amorphous InGaZnO4 of low density (4.75 g/cm³), Ga atom (bonded to 4 O; 3.60 Å from the defect) at an O vacancy holding one H (charge -1; as H on metal; the missing O was bonded to 2 In and 1 Zn; nearest metals In at 2.1 Å, In at 2.1 Å, Zn at 2.2 Å, Zn at 2.7 Å and Zn at 3.6 Å) / r²SCAN (remark: such values missed their lab check; a learned potential made the glass; metals trap two of the electrons, and in HSE06 such forms are almost never as stable as charge +1) / ⁷¹Ga C_Q: 21.4 MHz / quadrupolar asymmetry: 0.83